Be on Al's site in Al7BN8 (Cm) (an ordered alloy, on the 4b site with 4 N neighbours at a mean 1.90 Å) was studied in HSE06 hybrid DFT (remark: the host's gap may be too narrow; not checked against measurements), where its (2+/+) CTL above the VBM equals 0.73 eV, its (2+/+) CTL below the CBM equals 4.32 eV, its (+/−) CTL above the VBM equals 1.81 eV and its (+/−) CTL below the CBM equals 3.23 eV.
The reaction Si-O + H2S → Si-SH + H-O of one molecule with one Si-O bond in carbon-bridged OSG (SiCOH) with bridging CH₂:O = 1:3 (model Si₃₂C₁₆O₄₈H₃₂) (at a single Si–O bond (length 1.62 Å) picked for a low-lying product, the Si attacked having 4 O bonded and the O leaving having 2 Si, angled 131° to the bond, product structure) was studied in r2SCAN+rVV10 (remark: the glass is a bond-switching model), where its distance of the departing oxygen atom from the attacked silicon atom equals 3.03 Å, its Si–S distance (attacked atom to the molecule's S) equals 2.12 Å, its distance between the S of the molecule and the transferred H equals 5.32 Å and its distance of the transferred hydrogen atom from the leaving oxygen atom equals 0.97 Å.
interstitial H in amorphous In-Ga-O with an In/Ga atomic ratio of 1/1 (independent structural model 5 with 180 atoms) was studied in r2SCAN + transition-state theory (remark: a learned potential made the glass; not checked against measurements), where its D(H⁺)/D(D⁺) at 100 °C equals 2.6 and its D(H⁺)/D(D⁺) at 400 °C equals 1.4.
Within HISS, the (V_{O} + V_{O}) complex in m-HfO₂ (at O sites with 4 Hf neighbors (average 2.20 Å) and 3 Hf neighbors (average 2.08 Å), spin moment 1 μB in the +1 charge state and 0 μB in the 0 charge state) (remark: such values missed their lab check) is found to have a spectral width of the emission at T = 0 K (e⁻ capture, initial q = +1) of 0.44 eV.
Within PBEsol on HSE06 geometries, Pd_{Al} in α-Al₂O₃ (R3̄c) (charge -2, spin 1/2, about C1 symmetry, nucleus: O with 3 Al at 1.77 to 1.86 Å and 1 Pd at 2.10 Å, 2.1 Å from the atom with the most spin) (remark: the sign means little, as η is near 1) is found to have a ¹⁷O CQ of 1.60 MHz.
Within r2SCAN+rVV10//rev-vdW-DF2, the reaction WCl6(g) + 3 chd(g) → W(s) + 3 C6H6(g) + 6 HCl(g) (chd: 1,3-cyclohexadiene) (remark: this method missed its lab check, putting depositions too far uphill) is found to have a ΔE_rxn (electronic) of 0.76 eV, a thermodynamic driving force as ΔG of reaction at 200 °C, each gas at 1 bar of -3.02 eV, a thermodynamic driving force as ΔG of reaction at 300 °C, each gas at 1 bar of -3.68 eV and a thermodynamic driving force as ΔG of reaction at 400 °C, each gas at 1 bar of -4.35 eV.
An O atom (bonded to 3 In and 1 Zn; 3.11 Å from the defect) at an O vacancy (charge +2; the missing O was bonded to 3 In; nearest metals In at 2.5 Å, In at 2.6 Å, In at 2.6 Å, In at 3.4 Å and In at 3.4 Å) in amorphous In-Zn oxide (In:Zn = 5:1) was studied in r2SCAN meta-GGA (remark: such values missed their lab check; a learned potential made the glass), where its electric quadrupole coupling constant C_Q of the O-17 nucleus equals 3.18 MHz and its EFG tensor asymmetry equals 0.84.
Within r2SCAN-D4//ωB97X-D3(BJ), the gas-phase reaction Hf(CH3O)(MeCp)2(CH3) + cyclo[OSiH2OSiH2OSiH2] → Hf(OSiH2OSiH2OSiH2CH3)(CH3O)(MeCp)2 (second reactant: a molecular model of a siloxane ring of three Si; surface modeled: silica) (remark: not checked against measurements; part of the path wasn't followed, so the barrier may be higher) is found to have an enthalpy of the singlet transition state relative to the separated reactants at 298 K of 87.3 kJ mol⁻¹.
the dissociation step Mo(NH₂)(CO)₄(ad) → Mo(CO)₄(ad) + NH₂(ad) on β-Mo₂N(001) with mixed Mo/N termination was studied in RPBE//rev-vdW-DF2 (remark: this method puts whole depositions too far uphill; a ligand is bound by another atom than usual; a bond is so stretched that an adsorbate may be little more than its pieces), where its ΔrE for separately adsorbed species equals 0.79 eV.
Within RPBE//rev-vdW-DF2, SiH₃N(CH₃)₂* splitting into N(CH₃)₂* and SiH₃* on the (112) facet of tetragonal MoSi₂, Si-terminated, with 14.5 F per nm² preadsorbed (1.24 nm² surface supercell) (remark: the layer has a lower arrangement that the search missed; the barrier may be too high, as the path starts above the reactants' lowest state; the surface itself rearranges; the layer rearranges into a higher form than its reference, and a lower one may exist; may include a further rebuilding of the surface) is found to have an Ea,app (from the gas-phase reactant) of 4.07 eV and a transition-state energy relative to that on the clean surface, both referenced to the gas phase of 3.88 eV.
Within PBEsol on HSE06 geometries, an O vacancy (charge 0; 3.5 Å into the amorphous HfO2 from the SiO2/HfO2 interface nearest the channel's upper face; nearest its centre are Hf at 2.0 Å, Hf at 2.0 Å and Hf at 2.2 Å) in a stack of Si(001)/SiO₂/HfO₂ stack (remark: atoms' shifts narrowly missed their lab check; one small model of the interface) is found to have a defect-induced ΔEB(O 1s) (initial state, averaged over 2 atoms 2.8 Å from the defect center) of 0.06 eV, a defect-induced O 1s XPS binding energy shift in the initial-state approximation for the one atom of the lower-valued of 2 types located 3.0 Å from the center of the defect of -0.02 eV, a defect-induced ΔEB(O 1s) (initial state, one atom 3.0 Å from the defect center, higher of 2 distinct values there) of 0.07 eV, an initial-state contribution to the defect-induced O 1s binding-energy shift of an atom 3.1 Å from the defect's center of 0.02 eV, an initial-state contribution to the defect-induced Hf 4f binding-energy shift of an atom 3.2 Å from the defect's center of -0.02 eV and an initial-state contribution to the defect-induced O 1s binding-energy shift of an atom 3.5 Å from the defect's center of 0.00 eV.
Within PBEsol ΔSCF on r2SCAN+rVV10 geometries, a Cl atom (bonded to Nb; Cl-Nb 2.33 Å; one of 4 alike) of intact adsorbed NbCl5 on OH- and H-passivated Si(100)-2×1 (one of each per dimer, OH lining one side of the row and H the other) (θ = 0.85 nm⁻²) (remark: its lab check passed, but had no case like this; the surface is metastable, as it has a lower form; less sure, as electrons probably drifted into a level that the hole pulls down) is found to have a Cl 2p3/2 BE (vs. E_vac of the adsorbate-free surface, one-point calibration to experiment) of 203.27 eV.
Within HISS, near-interfacial oxygen vacancy in the Al₂O₃/Si(001) system (5.3 Å into the amorphous Al2O3 from interface 2, the lower (001) face of Si against Al2O3, at a site bonded to 3 Al, Fermi level at the VBM of Si, against O2 molecules) (remark: one site in one model; not checked against measurements) is found to have an E_f (q = +1) of 6.15 eV and an E_f (q = 0) of 6.86 eV.
the MoF₅·CH₃CH(CH₃)OH adduct preceding gas-phase protolysis to Mo(CH₃CH(CH₃)O)F₄ and HF (doublet state) was studied in ωB97X-D3(BJ), where its entropy relative to the separated reactants at 298 K and 1 bar equals -176.5 J/(mol K), its total Hirshfeld charge of the reactant 1 fragment equals -0.27 e and its fragment spin population of reactant 1 equals 0.98.
F bound to the Zr vacancy in ZrSi₂ (Cmcm) was studied in r2SCAN+rVV10 on rescaled r2SCAN geometries (remark: not checked against measurements), where its log₁₀ cv for 50% F trapping at 100 °C (cv in vacancies per host atom) equals -18.5, its log₁₀ cv for 50% F trapping at 400 °C (cv in vacancies per host atom) equals -10.6 and its log₁₀ cv for 50% F trapping at 800 °C (cv in vacancies per host atom) equals -6.9.
A surface Ru atom (bonded to 9 Ru, and to C of the adsorbate; level with the adsorbate-free surface's top heavy atom) beside the adsorbed product of the step Ru(EtCp)2 → Ru(EtCp)* + EtCp* on bare Ru(0001) (coverage 0.99 per nm²) was studied in PBEsol ΔSCF on r2SCAN+rVV10 geometries (remark: its lab check passed, but had no case like this; the product may have lower forms), where its Ru 3d5/2 core-level binding energy relative to EF (calibrated against one experimental peak) equals 279.75 eV and its Ru 3d5/2 core-level shift with respect to the substrate line equals -0.25 eV.
Within r2SCAN meta-GGA, Cu on La's site in hexagonal La2O3 (P-3m1) (charge 0, atom: O with 1 Cu at 1.90 Å and 5 La at 2.67 to 3.25 Å, 1.9 Å from the defect) is found to have a ground-state Bader charge of O of -1.22 e and a defect-induced change in the Bader charge on oxygen of 0.22 e.
Within r2SCAN meta-GGA, TiSi₂ (Cmcm) is found to have an average Bader charge of Ti of 1.25 e and an average Bader charge of Si of -0.62 e.
Within rev-vdW-DF2, oxygen interstitial in the subsurface region of Pt(111) (O adlayer at 10.6 at./nm² (5 at./cell), most weakly held atom buried at its energetically preferred site no more than 2.15 Å down, rest of the layer still on the surface) (remark: this method missed its lab check on pure metals; the layer reconstructs the surface, and other reconstructions may be lower) is found to have an energy relative to adsorbed O of 0.86 eV.
Within r2SCAN on r2SCAN+rVV10 geometries, a Cl atom (bonded to Ta; Cl-Ta 2.33 Å; one of 3 alike) of intact adsorbed TaCl5 on bare Ge(100), with buckled dimers (p(2×2)) (coverage 0.78 per nm²) is found to have a Bader charge on Cl in the ground state of -0.55 e and a range of initial-state Cl 2p3/2 core-level shifts among like atoms (max − min) of 0.07 eV.
Within optB88-vdW on rev-vdW-DF2 geometries, an ordered monolayer of the phosphonic acid C8H19O3P (R-PO(OH)2 → RPO3H* + ½ H2, R = octyl) on pristine (111) facet of Rh (3.22 molecules/nm², 1 per cell) (remark: not checked against measurements) is found to have a reaction energy per molecule relative to the uncoated surface and gas-phase molecules (negative = favorable) of -2.42 eV.
tetragonal (P42/nmc) ZrO2 with Al on 12.5% of the cation sites and compensating vacancies on 3.12% of the O sites (clamped to the polar phase's (001) plane at -2% biaxial strain, in its own lowest orientation, one quasi-random Zr28Al4O62 cell) was studied in r2SCAN+rVV10 (remark: this method missed its lab check; the polar phase is strongly distorted; the tetragonal cell is distorted, and is tetragonal only on average), where its relative energy with respect to the ferroelectric Pca2_1 film equals -33.9 meV per formula unit.
Cd migration by the vacancy mechanism in TiC (Fm-3m) (on Ti's site, paired with a vacancy of Ti) was studied in optB86b-vdW on r2SCAN geometries (remark: not checked against measurements; a lower path may be missing; activation energies built on it missed their lab check), where its migration barrier in all three dimensions equals 4.69 eV and its E_saddle,max (solute hops) − E_min (solute–vacancy pair) equals 4.47 eV.
the product complex of the gas-phase ligand exchange Ti(CH3)2Cp2 + Zn(C2H5)2 → Ti(C2H5)(CH3)Cp2 + Zn(C2H5)(CH3) (singlet) was studied in PBE0-D3(BJ)//ωB97X-D3(BJ) (remark: not checked against measurements), where its 298 K enthalpy referenced to the isolated reactants equals -31.0 kJ mol⁻¹.